Simulation summary

[r2SCAN] wurtzite AlP(10-10) surface (space group P63mc), 13.4 Å film: calculated minimum direct band gap = 2.317 eV; vs observed: bulk AlP (phase not stated): smallest direct gap 3.62 eV (77 K)
[PET-MAD-S 1.6 (machine-learned potential)] Cd1 Mg3 S1 Se1 Te2 (space group Pmm2): E_f = -1.14 eV atom⁻¹
[GFN1-xTB (tight binding)] ordered AlP0.75As0.25 (space group Cm): volume = 21.4 Å³ per atom
[r²SCAN+D3(BJ)] anti-NiAs-type NbN(11-20) surface, 6.0 Å film: electron work function = 3.78 eV; vs observed: NbN (phase not stated): work function 3.92 eV